Computed values

Calculations on BaSnN2 [I-42d, no. 122] with DFT-r2SCAN yield a calculated band gap of 1.92 eV.

With DFT-r2SCAN, we obtain for AcRh2Ge2 [I4/mmm, no. 139] a calculated band gap of 0.00 eV.

With DFT-HSE06, we obtain for AcCuSe2 [P2_1/c, no. 14] a calculated band gap of 1.77 eV.

With DFT-HSE06, we obtain for nitratine (NaNO3) [R-3c, no. 167] a calculated band gap of 5.16 eV.

Calculations on Cs2PdAs2 [Cmcm, no. 63] with DFT-HSE06 yield a calculated band gap of 1.41 eV.

Calculations on B2AsP [I-42d] (start: r²SCAN) with GW (G0W0@r²SCAN) yield a calculated band gap of 2.04 eV.

With DFT-HSE06, we obtain for Sr3SiO5 [I4/mcm, no. 140] a calculated band gap of 5.56 eV.

Calculations on MgIn2Se4 [I-4] with DD-RSH-CAM with spin-orbit coupling yield a calculated band gap of 2.67 eV.